DFT results

When Pd7 Ti1 (Fm3̄m) (+3% biaxial strain in the (001) plane, other dimensions held) is calculated with GFN1-xTB (tight binding) (remark: without LO-TO splitting), the highest optical phonon frequency at Γ is 186 1/cm.